First-principles data

When the band of the bend of OH bonded to Si (mixed with the Si-O stretch of OH bonded to Si; motion of the slab's own bonds; the lower in wavenumber of 2 such; one mode per cell) at the reacting site before the step Hf-O-H* + ZnEt2 → Hf-O-ZnEt* + C2H6 (earlier: HfCl4 binds at O-H and loses Cl as HCl, then H2O replaces the grafted group's Cl with OH, releasing HCl (three times)) on α-cristobalite SiO2(101) with 4.9 single silanols per nm² (1.6 nm² cell) is calculated with rev-vdW-DF2 (remark: not checked against measurements), the integrated IR absorption intensity per cell, polarised along the surface normal is 67 km/mol.